* Ac₃O₄At [P4/mmm, no. 123]: r2SCAN shifted to the HSE06 gap with spin–orbit coupling no(589 nm) 2.21, refractive index along the c axis at 589 nm 2.10
* RbPbMn2Br8 [P-3]: r2SCAN+U+rVV10 mean atomic volume 33 Å^3/atom
* Li₅SbS [P4/mmm, no. 123]: r²SCAN formation energy per atom -1.0 eV/atom
* SrCr₂F₆ (strontium chromium fluoride) [C2/m, no. 12]: r2SCAN+U computed volume deformation potential of the minimum direct band gap 1.59 eV, d ln M/d ln V 0.04, bulk modulus of elasticity 53.2 GPa
* Na₂CeNpN₄ (sodium cerium neptunium nitride) [P2/m, no. 10]: r2SCAN shifted to the HSE06 gap zero-frequency electronic refractive index 2.63, electronic dielectric constant 6.90, refractive index at 589 nm 2.89, birefringence in the long-wavelength limit 0.667, refractive-index anisotropy at 589 nm 0.835, E_onset (direct absorption, α = 1/μm) 2.43 eV
* CoNi2Zn4 [I4/mmm]: r²SCAN total magnetic moment per atom 0.0 Bohr magnetons per atom
* galenobismutite (Bi₂PbS₄): r2SCAN+rVV10 shifted to the HSE06 gap zero-frequency electronic refractive index 3.56, electronic dielectric constant 12.7, refractive index at 589 nm 4.55, birefringence in the long-wavelength limit 0.133, refractive-index anisotropy at 589 nm 0.108, E_onset (direct absorption, α = 1/μm) 1.91 eV
* Mg₂PdGa intermetallic [P6₃/mmc, no. 194]: r²SCAN formation energy per atom -0.5 eV/atom
* Ca2MgWN4 [Pmn21]: r²SCAN conduction-band effective mass along c 1.4 mₑ, electron effective mass along a 1.6 mₑ, b-axis electron effective mass 2.0 mₑ
* Ca₃Pd₁₂Bi intermetallic [P4/mmm, no. 123]: r²SCAN absorption cross section per unit volume of a small sphere in water from 400 to 700 nm 17 μm²/μm³, absorption cross section per unit volume of a small sphere in water from 700 to 1350 nm 5.3 μm²/μm³
* SrBiO₃ (strontium bismuth oxide) [C2/m, no. 12]: r²SCAN electron DOS effective mass 0.38 mₑ, effective density of states for electrons at T = 300 K 6e+18 cm⁻³, energy distance from the lowest conduction band to the next 3.90 eV, mh 0.89 mₑ, density-of-states mass md* for holes 2.5 mₑ, effective DOS Nv (T = 300 K) 9.8e+19 cm⁻³
* PbGa₂UCl₈ (lead gallium uranium chloride) [P2/m, no. 10]: r2SCAN+rVV10 electron effective mass m* 21.00 mₑ
* Li₄P₂O₇ (lithium diphosphate) [P1̄, no. 2]: r²SCAN elastic shear modulus 32.3 GPa, E 81.8 GPa, negative ratio of transverse to axial strain 0.27, density ρ 2.37 g/cm3, bulk modulus of elasticity 56.5 GPa, universal anisotropic index 0.59
* Ba₂LaNbO₆ (barium lanthanum niobium oxide) [I4/m, no. 87]: r²SCAN formation energy per atom -3.3 eV/atom
* Li₄ZnH₆ (lithium zinc hydride) [Cc, no. 9]: r²SCAN computed Eg^dir 4.75 eV
* Cs₂KRuCl₆ (cesium potassium ruthenium chloride) [Fm3̄m, no. 225]: r2SCAN+rVV10 absolute value of the nuclear quadrupole coupling constant of potassium 0.047 MHz, highest ν_NQR(K) 0.024 MHz, ruthenium electric field gradient (Vzz) 18.5 ×10²¹ V/m², EFG asymmetry (Ru) 0.05, absolute value of the nuclear quadrupole coupling constant of ruthenium 206 MHz, highest ν_NQR(Ru) 61.7 MHz
* MnPtGe (manganese platinum germanide) [P6̄m2, no. 187]: r²SCAN formation energy per atom -0.4 eV/atom
* Cu6SnWS8 [P-4m2]: r²SCAN mean atomic volume 19 Å^3/atom
* NbNiGe (niobium nickel germanide) [Pnma, no. 62]: r²SCAN ε2 at 0.5 eV excluding the intraband (Drude) term 65, ε2 at 0.75 eV excluding the intraband (Drude) term 33, ε2 at 1 eV excluding the intraband (Drude) term 24, ε2 at 1.25 eV excluding the intraband (Drude) term 24, ε2 at 1.5 eV excluding the intraband (Drude) term 26, ε2 at 2 eV excluding the intraband (Drude) term 22
* Ba₈Ni₆N₇ (barium nickel nitride) [C2/c, no. 15]: HSE computed E_gap 0.8 eV
* Sr₂Rh₃Sn intermetallic [R3̄m, no. 166]: r²SCAN intraband plasma frequency 3.87 eV, Fermi-surface rms average of vF 4.60 ×10⁵ m/s, bulk resistivity × electron mean free path 16.7 ×10⁻¹⁶ Ω m², smallest intraband plasma frequency 3.51 eV, highest plasma frequency ωp in any direction 4.51 eV, product of bulk resistivity and mean free path (ρ0λ) along the optimal axis 13.0 ×10⁻¹⁶ Ω m²
* Mn2ScO4 [Imma]: r2SCAN+U electron effective mass m* 2.00 mₑ
* CaTiPt intermetallic [P4/nmm, no. 129]: r²SCAN (remark: metallic, and in good metals electrons carry most of the heat) bulk-to-shear modulus ratio 2.55, compressional wave velocity 4.07 km/s, shear wave velocity 2.06 km/s, average sound speed v_avg 2.31 km/s, Debye temp. 243 K, κph,min 0.57 W m⁻¹ K⁻¹
* Fr₂VCl₆ (francium vanadium chloride) [I4/mmm, no. 139]: r2SCAN+U+rVV10 local magnetic moment on V 0.97 μB
* AmI₃ (americium triiodide) [Cmcm, no. 63]: r2SCAN+rVV10 Am-site μ_spin magnitude (incl. SOC) 5.98 μB, total spin moment M_spin with spin–orbit coupling (SOC) 5.93 μB per formula unit
* Sc₆Co₂In intermetallic [Immm, no. 71]: r2SCAN with spin–orbit coupling MCA constant 0.025 MJ/m³, magneto-crystalline anisotropy energy E_MCA 0.014 meV per magnetic atom
* MgIn intermetallic [Pmma, no. 51]: r²SCAN absolute value of the nuclear quadrupole coupling constant of indium 57.8 MHz, highest ν_NQR(In) 9.64 MHz
* K₂CaSn₂S₄ (potassium calcium tin sulfide) [C2/m, no. 12]: r2SCAN+rVV10 shortest Sn–S distance 2.47 Å, shortest Ca–S distance 2.82 Å, shortest K–S distance 3.13 Å
* NpAmO₅ (neptunium americium oxide) [C2/c, no. 15]: r²SCAN formation energy per atom -3.0 eV/atom
* SrLa4Y3Te8 [R-3m]: r2SCAN+rVV10 shortest Y–Te distance 3.10 Å, shortest Sr–Te distance 3.17 Å, shortest La–Te distance 3.19 Å
* C12H11ClN2O8 [C2/c]: r2SCAN+rVV10 nitrogen electric field gradient (Vzz) 2.17 ×10²¹ V/m², EFG asymmetry (N) 0.86, absolute value of the nuclear quadrupole coupling constant of nitrogen 1.07 MHz, highest ν_NQR(N) 1.04 MHz, chlorine electric field gradient (Vzz) -0.25 ×10²¹ V/m², EFG asymmetry (Cl) 0.48
* Ag₆ReF₁₂ (silver rhenium fluoride) [R3̄, no. 148]: r²SCAN Ag-4d N(EF) per eV per Ag atom 0.55, Re-5d N(EF) per eV per Re atom 1.61, F-2p N(EF) per eV per F atom 0.18